## Cs2PbSb2 (Ibam)
PET-OMat-S (machine-learned potential) results
remark: without LO-TO splitting
highest zone-center phonon frequency: 133 cm⁻¹

## Sc3As2Bi (P-3m1)
PBEsol results
remark: without LO-TO splitting
highest zone-center phonon frequency: 265 cm⁻¹

## Ga4Al2BP7 (R3m)
PET-OMAD-S (machine-learned potential) results
remark: without LO-TO splitting
highest zone-center phonon frequency: 709 cm⁻¹

## SnPbGe4 (Imm2), +2.25% shear strain between [010] and [100]
HSE06 results
remark: without LO-TO splitting
highest zone-center phonon frequency: 278 cm⁻¹

## SrCdAsI (R-3m), on the lattice of SrZnAsI
PET-OMat-S+D3(BJ) (machine-learned potential) results
remark: without LO-TO splitting
highest zone-center phonon frequency: 196 cm⁻¹

## PdSbAs (Pmn21)
PET-OMat-S (machine-learned potential) results
remark: doubtful: it relaxed to a cell whose proportions differ from the given one's by over 8%; without LO-TO splitting
highest zone-center phonon frequency: 208 cm⁻¹

## GaAlBSb3 (Imm2)
MACE-MPA-0 (machine-learned potential) results
remark: without LO-TO splitting
highest zone-center phonon frequency: 397 cm⁻¹

## TiP2O6F2 (P-3m1), -1.5% biaxial strain in the (0001) plane
rVV10 results
remark: without LO-TO splitting
highest zone-center phonon frequency: 1137 cm⁻¹

## CsSrAlI6 (P312)
PBEsol results
remark: without LO-TO splitting
highest zone-center phonon frequency: 249 cm⁻¹

## InNbF6 (Fm-3m)
PBEsol results
remark: without LO-TO splitting
highest zone-center phonon frequency: 658 cm⁻¹

## beta-beryllia, +4.5% uniaxial strain along [100], other dimensions held
r²SCAN+D3(BJ) results
remark: without LO-TO splitting
highest zone-center phonon frequency: 976 cm⁻¹
lab value: unstrained BeO (bromellite, P63mc): highest zone-centre phonon = 1097 cm⁻¹ (Raman)

## Sr2CdBiSb (Cmc21)
HSE06 results
remark: without LO-TO splitting
highest zone-center phonon frequency: 152 cm⁻¹

## ordered HgSe0.8Te0.2 (R3m), +2.4% uniaxial strain along [0001], other dimensions held
r2SCAN results
remark: without LO-TO splitting
highest zone-center phonon frequency: 165 cm⁻¹

## MnFePtGa (F-43m)
MACE-MPA-0 (machine-learned potential) results
remark: without LO-TO splitting
highest zone-center phonon frequency: 221 cm⁻¹

## PbAg2Se2 (I4/mmm)
PET-OMat-S (machine-learned potential) results
remark: without LO-TO splitting
highest zone-center phonon frequency: 154 cm⁻¹

## Cu2TeF6 (P-31m)
HSE06 results
remark: without LO-TO splitting
highest zone-center phonon frequency: 482 cm⁻¹